At the r²SCAN level, Ta₃WSiB₄ (Pmmn, orthorhombic) shows a shear modulus of 212 GPa and a modulus of elasticity in tension of 513 GPa.

At the r²SCAN level, PaNiAs (P6̄m2, hexagonal) shows a shear modulus of 67 GPa and a modulus of elasticity in tension of 176 GPa.